First-principles data

When AlGaN2 (space group P4/mmm) (uniaxial [100] strain of +1.5%) is calculated with N12, the volume is 8.7 Å³/atom.
We ran r2SCAN on Ga3Ni6NbHf2 (space group Immm) and found that its volume is 13.5 Å³/atom.